InCrTeO6 (P-31c)
functional: r2SCAN+U+rVV10
volume: 11.3 Å3/atom